Calculated properties

Within r2SCAN, the 193Ir Mössbauer resonance in Al3CuIrCoHf3 [P-6] is found to have a quadrupole splitting ΔE_Q of Ir of 6.47 mm/s, an EFG tensor eigenvalue V_zz for Ir of 42.0 ×10²¹ V/m² and an Ir quadrupolar asymmetry parameter η_Q of 0.00. Within r2SCAN with HSE06 band edges, the Al self-interstitial (Al_i) in AlGaP2 [P-4m2] (remark: further charges may be stable) is found to have a (3+/+) level relative to the valence band maximum of 0.74 eV and a (3+/+) level's depth below the conduction band minimum of 1.54 eV. Within r2SCAN, La3Ir2Ga4 [C2/m] is found to have an EFG tensor eigenvalue V_zz for Ir of 11.6 ×10²¹ V/m², an Ir quadrupolar asymmetry parameter η_Q of 0.38, a size of the Ir NMR quadrupolar coupling C_Q of 229 MHz and a highest Ir NQR frequency of 117 MHz. Within r2SCAN, AuSc4SiC2 [P-6m2] is found to have an EFG tensor eigenvalue V_zz for Au of 26.8 ×10²¹ V/m², an Au quadrupolar asymmetry parameter η_Q of 0.00, a size of the Au NMR quadrupolar coupling C_Q of 354 MHz and a highest Au NQR frequency of 177 MHz. Within r2SCAN + spin-orbit coupling, AuVSc2N [P4/mmm] is found to have an orbital moment μ_L of Sc for b-axis magnetisation of -0.019 μ_B and a local orbital moment on Sc for spin quantisation along the c axis of -0.007 μ_B. Within HSE06 + spin-orbit coupling, p-type conduction in SnCaO3 [R-3] is found to have a (PF/τ)_max (300 K) of 46 ×10¹⁰ W/(m K² s), a (PF/τ)_max (600 K) of 46 ×10¹⁰ W/(m K² s) and a (PF/τ)_max (900 K) of 42 ×10¹⁰ W/(m K² s). AuNi2La4 [Cc] was studied in r2SCAN, where its EFG tensor eigenvalue V_zz for Au equals 24.4 ×10²¹ V/m², its Au quadrupolar asymmetry parameter η_Q equals 0.60, its size of the Au NMR quadrupolar coupling C_Q equals 322 MHz and its highest Au NQR frequency equals 171 MHz. MnNi12Sb3 [P4/mmm] was studied in r2SCAN + spin-orbit coupling, where its magnetic anisotropy constant K equals 0.19 MJ/m³, its E_MAE equals 0.12 meV per magnetic atom, its μ₀H_K equals 1.2 T, its magnetic hardness parameter equals 1.25 and its upper limit of the energy product equals 30 kJ/m³. GeSiON2 [P21] was studied in r2SCAN, where its rms displacement u_rms of Ge along [100] at T = 298 K equals 0.061 angstrom, its √⟨u_b²⟩ of Ge at 298 K equals 0.054 angstrom, its rms thermal displacement of Ge atoms parallel to c at 298 K equals 0.059 angstrom, its rms displacement u_rms of Si along [100] at T = 298 K equals 0.058 angstrom, its √⟨u_b²⟩ of Si at 298 K equals 0.054 angstrom and its rms thermal displacement of Si atoms parallel to c at 298 K equals 0.061 angstrom. C2H13B11KNO [C2/m] (at a temperature of 300 K) was studied in r2SCAN+rVV10, where its lattice thermal conductivity along the a axis within a single 100 nm grain equals 0.49 W/(m K), its single-grain lattice thermal conductivity κ_l (b axis, 100 nm grain) equals 0.40 W/(m K) and its lattice thermal conductivity along the c axis within a single 100 nm grain equals 0.59 W/(m K). Within PBE0, half-Heusler BiPtLu is found to have a heat of formation of -1.19 eV atom⁻¹. NbMnRu2 [Fm-3m] was studied in r2SCAN + spin-orbit coupling, where its orbital magnetic moment of manganese with spins along [1 1 −1] equals 0.020 μ_B, its orbital magnetic moment of ruthenium with spins along [1 1 −1] equals 0.014 μ_B, its orbital magnetic moment of manganese with spins along [1 −1 0] equals 0.023 μ_B and its orbital magnetic moment of ruthenium with spins along [1 −1 0] equals 0.006 μ_B. Within r2SCAN+U, CoAg3F7 [P1] is found to have an Ag 4d orbital occupancy per atom of 9.7, an Ag 4d-band center vs. VBM (occupied states) of -1.72 eV, a Co 3d orbital occupancy per atom of 6.6, a Co 3d-band center vs. VBM (occupied states) of -5.58 eV, a F 2p orbital occupancy per atom of 5.7 and a F 2p-band center vs. VBM (occupied states) of -4.02 eV. An O vacancy (VO) in CaAl2O7B2 [R-3c] (site 6a: 0 0 0.25) was studied in r2SCAN with HSE06 band edges (remark: further charges may be stable), where its (2+/0) level relative to the valence band maximum equals 2.89 eV and its (2+/0) level's depth below the conduction band minimum equals 3.70 eV. Within HSE06, P on Si's site in SiAs4Se8 [F-43m] is found to have a (+/-) level relative to the valence band maximum of 0.67 eV and a (+/-) level's depth below the conduction band minimum of 0.36 eV. MnIrGe [P-62m] was studied in r2SCAN + spin-orbit coupling, where its E_MAE equals -1.0 meV per magnetic atom. Within r2SCAN + spin-orbit coupling, MnZr3B7 [Cmcm] is found to have a Mn orbital moment for magnetization along the a axis of 0.032 μ_B and an orbital moment μ_L of Mn for b-axis magnetisation of 0.011 μ_B. Within HSE06 + spin-orbit coupling, p-type conduction in InCoTeO6 [P312] is found to have a thermopower at 600 K for a doping level of 1e+18 cm⁻³ of 821 uV/K, a thermopower at 600 K for a doping level of 1e+19 cm⁻³ of 623 uV/K, a thermopower at 600 K for a doping level of 1e+20 cm⁻³ of 425 uV/K and a thermopower at 600 K for a doping level of 1e+21 cm⁻³ of 232 uV/K. Within r2SCAN+rVV10 shifted to the HSE06 gap, Y2OTe2 [Ibam] is found to have a direct optical absorption onset E_onset at 10 μm⁻¹ of 2.59 eV and a direct absorption coefficient at 589 nm of 6.4 per μm. CaTa2O6 [P42/mnm] (at 300 K) was studied in r2SCAN, where its κ_L along a equals 4.2 W/(m K) and its b-direction phonon thermal conductivity k_ph equals 4.2 W/(m K). Within r2SCAN + spin-orbit coupling, holes in Fe(C4H4N8)(SCN)2·2H2O [P-1] (remark: The undoped crystal's own electrons and holes change the coefficient by 10 μV/K or more up to 10¹⁹ per cm³ at 600 K and up to 10²⁰ at 900 K, and the second set's often at heavier doping and lower temperature too. Those values hang on the gap, and on giving electrons and holes the same relaxation time. r2SCAN usually makes a gap too narrow; The holes are so heavy that they may hop rather than move in bands, which the calculation assumes) is found to have a thermopower at 900 K for a doping level of 1e+18 cm⁻³ of 3 uV/K. The 193Ir Mössbauer resonance in IrCo4Sc5 [P4/mmm] was studied in r2SCAN, where its quadrupole splitting ΔE_Q of Ir equals -0.83 mm/s, its EFG tensor eigenvalue V_zz for Ir equals -5.38 ×10²¹ V/m² and its Ir quadrupolar asymmetry parameter η_Q equals 0.00. Within r2SCAN with HSE06 band edges, interstitial Cu in Cu2MgO4 [I41/a] (in equilibrium with the phases into which the crystal would decompose) is found to have a formation energy (charge +2, Fermi level at VBM) of 0.01 eV. The 193Ir Mössbauer resonance in PtIrWNb [Pmmm] was studied in r2SCAN, where its quadrupole splitting ΔE_Q of Ir equals -1.74 mm/s, its EFG tensor eigenvalue V_zz for Ir equals -11.3 ×10²¹ V/m² and its Ir quadrupolar asymmetry parameter η_Q equals 0.01.